Calculated properties

| Compound | Symmetry | System | Theory | WF [eV] |
|---|---|---|---|---|
| UOSe | P4/nmm, #129 | (103) slab, Se termination above U | r²SCAN | 4.60 |